Computed values

ordered Al0.8Ga0.2Sb [I-4]; PET-MAD-S 1.6 (machine-learned potential); enthalpy of formation -0.25 eV/atom